Calculated properties

[B3LYP-D4/C-PCM] fourth transition state in the aqueous cleavage of the Si-N bond of Si(NH2)3-NHSi(NH2)3 (a cluster model of silicon nitride) by HF2⁻, 3 further explicit waters, etchant at 1 mol/L, associative path; at this point: Si-N breaks: r(Si–N_leaving) = 2.438 Å, imag. freq. (abs. value) = 126 cm⁻¹